Simulation summary

- gaseous SnHF, name: fluorohydridotin: binary-encounter-Bethe (BEB) theory on Hartree-Fock orbitals with an ωB97M-V threshold (remark: not checked against measurements) total electron-impact ionization cross section at 10 eV 0.101 Å², total electron-impact ionization cross section at 12 eV 0.555 Å², total electron-impact ionization cross section at 15 eV 1.19 Å², total electron-impact ionization cross section at 20 eV 2.36 Å², total electron-impact ionization cross section at 30 eV 3.92 Å², total electron-impact ionization cross section at 50 eV 5.00 Å²
- gaseous Ge(NH2)2, name: diamidogermanium: binary-encounter-Bethe (BEB) theory on Hartree-Fock orbitals with an ωB97M-V threshold (remark: not checked against measurements; its ionization threshold is unsure) total electron-impact ionization cross section at 10 eV 0.147 Å², total electron-impact ionization cross section at 12 eV 0.794 Å², total electron-impact ionization cross section at 15 eV 1.95 Å², total electron-impact ionization cross section at 20 eV 3.76 Å², total electron-impact ionization cross section at 30 eV 6.35 Å², total electron-impact ionization cross section at 50 eV 8.34 Å²
- gaseous TiF2(OH), name: difluoro(hydroxo)titanium: binary-encounter-Bethe (BEB) theory on Hartree-Fock orbitals with an ωB97M-V threshold (remark: not checked against measurements; Hartree-Fock's electronic state may differ from DFT's) total electron-impact ionization cross section at 10 eV 0.0328 Å², total electron-impact ionization cross section at 12 eV 0.109 Å², total electron-impact ionization cross section at 15 eV 0.271 Å², total electron-impact ionization cross section at 20 eV 1.18 Å², total electron-impact ionization cross section at 30 eV 3.20 Å², total electron-impact ionization cross section at 50 eV 5.27 Å²
- gaseous MoCl3Br, name: bromotrichloromolybdenum: binary-encounter-Bethe (BEB) theory on Hartree-Fock orbitals with an ωB97M-V threshold (remark: not checked against measurements; Hartree-Fock's electronic state may differ from DFT's) total electron-impact ionization cross section at 10 eV 0.152 Å², total electron-impact ionization cross section at 12 eV 0.471 Å², total electron-impact ionization cross section at 15 eV 1.96 Å², total electron-impact ionization cross section at 20 eV 6.15 Å², total electron-impact ionization cross section at 30 eV 11.5 Å², total electron-impact ionization cross section at 50 eV 15.7 Å²
- gaseous RuHF, name: fluorohydridoruthenium: binary-encounter-Bethe (BEB) theory on Hartree-Fock orbitals with an ωB97M-V threshold (remark: not checked against measurements; Hartree-Fock's electronic state may differ from DFT's; a ground state's spin is unsure) total electron-impact ionization cross section at 10 eV 0.0130 Å², total electron-impact ionization cross section at 12 eV 0.189 Å², total electron-impact ionization cross section at 15 eV 0.704 Å², total electron-impact ionization cross section at 20 eV 1.94 Å², total electron-impact ionization cross section at 30 eV 3.80 Å², total electron-impact ionization cross section at 50 eV 5.36 Å²
- gaseous MoCl4(NH2), name: amidotetrachloromolybdenum: binary-encounter-Bethe (BEB) theory on Hartree-Fock orbitals with an ωB97M-V threshold (remark: not checked against measurements; its ionization threshold is unsure; Hartree-Fock's electronic state may differ from DFT's) total electron-impact ionization cross section at 10 eV 0.0912 Å², total electron-impact ionization cross section at 12 eV 0.404 Å², total electron-impact ionization cross section at 15 eV 2.16 Å², total electron-impact ionization cross section at 20 eV 6.55 Å², total electron-impact ionization cross section at 30 eV 12.5 Å², total electron-impact ionization cross section at 50 eV 17.4 Å²
- gaseous SiCl3(acac), name: (acetylacetonato)trichlorosilane: binary-encounter-Bethe (BEB) theory on Hartree-Fock orbitals with an ωB97M-V threshold (remark: not checked against measurements) total electron-impact ionization cross section at 10 eV 0.0179 Å², total electron-impact ionization cross section at 12 eV 0.491 Å², total electron-impact ionization cross section at 15 eV 2.71 Å², total electron-impact ionization cross section at 20 eV 7.73 Å², total electron-impact ionization cross section at 30 eV 15.6 Å², total electron-impact ionization cross section at 50 eV 22.7 Å²
- gaseous PtI2, name: platinum diiodide: binary-encounter-Bethe (BEB) theory on Hartree-Fock orbitals with an ωB97M-V threshold (remark: not checked against measurements; its ionization threshold is unsure; Hartree-Fock's electronic state may differ from DFT's) total electron-impact ionization cross section at 10 eV 0.432 Å², total electron-impact ionization cross section at 12 eV 1.72 Å², total electron-impact ionization cross section at 15 eV 4.51 Å², total electron-impact ionization cross section at 20 eV 8.35 Å², total electron-impact ionization cross section at 30 eV 12.7 Å², total electron-impact ionization cross section at 50 eV 15.4 Å²
- gaseous Mg(NH2)(OtBu), name: amido(tert-butoxo)magnesium: binary-encounter-Bethe (BEB) theory on Hartree-Fock orbitals with an ωB97M-V threshold (remark: not checked against measurements) total electron-impact ionization cross section at 10 eV 0.180 Å², total electron-impact ionization cross section at 12 eV 0.721 Å², total electron-impact ionization cross section at 15 eV 2.21 Å², total electron-impact ionization cross section at 20 eV 6.02 Å², total electron-impact ionization cross section at 30 eV 11.6 Å², total electron-impact ionization cross section at 50 eV 16.3 Å²
- gaseous Pd(OAc)2, name: bis(acetato)palladium: binary-encounter-Bethe (BEB) theory on Hartree-Fock orbitals with an ωB97M-V threshold (remark: not checked against measurements; Hartree-Fock's electronic state may differ from DFT's) total electron-impact ionization cross section at 10 eV 0.0582 Å², total electron-impact ionization cross section at 12 eV 0.397 Å², total electron-impact ionization cross section at 15 eV 1.28 Å², total electron-impact ionization cross section at 20 eV 4.39 Å², total electron-impact ionization cross section at 30 eV 10.1 Å², total electron-impact ionization cross section at 50 eV 15.8 Å²
- gaseous BMe3(NCMe), name: (acetonitrile)trimethylboron: binary-encounter-Bethe (BEB) theory on Hartree-Fock orbitals with an ωB97M-V threshold (remark: not checked against measurements) total electron-impact ionization cross section at 10 eV 0.229 Å², total electron-impact ionization cross section at 12 eV 0.876 Å², total electron-impact ionization cross section at 15 eV 2.52 Å², total electron-impact ionization cross section at 20 eV 6.43 Å², total electron-impact ionization cross section at 30 eV 12.2 Å², total electron-impact ionization cross section at 50 eV 16.9 Å²
- gaseous Hf(iPr)(OMe)3, name: isopropyltrimethoxohafnium: binary-encounter-Bethe (BEB) theory on Hartree-Fock orbitals with an ωB97M-V threshold (remark: not checked against measurements; Hartree-Fock's electronic state may differ from DFT's) total electron-impact ionization cross section at 10 eV 0.393 Å², total electron-impact ionization cross section at 12 eV 0.839 Å², total electron-impact ionization cross section at 15 eV 2.97 Å², total electron-impact ionization cross section at 20 eV 7.99 Å², total electron-impact ionization cross section at 30 eV 16.0 Å², total electron-impact ionization cross section at 50 eV 23.1 Å²